Computed values

Within HISS, near-interface C_O plus H in an a-HfO$_2$/a-InGa$_3$Zn$_2$O$_8$ stack (1.9 Å from interface 1 on the amorphous InGa$_3$Zn$_2$O$_8$ side) (remark: one site in one model; one charge is only metastable; the glass itself may hold the carrier; the passivant doesn't stay bonded at the defect; includes a wider rearrangement of the stack; its depth differs with its charge; the same calculation in HSE06 missed its lab check) is found to have a transition level above valence band of amorphous InGa3Zn2O8 (+5/-1) of 3.89 eV.
N_O defect near the interface between amorphous Al$_2$O$_3$ and the amorphous InGa$_3$Zn$_2$O$_8$ beneath it (z = 1.2 Å into a-Al$_2$O$_3$ (z = 0 at interface 1), bonding neighbors: 2 Al, 1 Ga) was studied in HISS (remark: one site in one model; a metastable level in HSE06; includes a wider rearrangement of the stack; not converged with the cell's size; the same calculation in HSE06 missed its lab check), where its transition level above valence band of amorphous InGa3Zn2O8 (+3/+2) equals 1.75 eV.